Simulation summary

| formula | space group | method | compression modulus [GPa] | measured |
|---|---|---|---|---|
| tetragonal scheelite BiVO4 | I41/a | PET-OMAD-S (machine-learned potential) | 131 | BiVO4 (C2/c): bulk modulus 150 GPa |
| Mg2SSe | I-42d | r2SCAN meta-GGA | 55 | - |
| Ag2 In1 Mg1 Zr8 | I4/mmm, tetragonal | MACE-MPA-0 (machine-learned potential) | 81 | - |
| Au2 Mg1 Sr1 Zn2 | P-3m1, trigonal | PET-OMat-S (machine-learned potential) | 55 | - |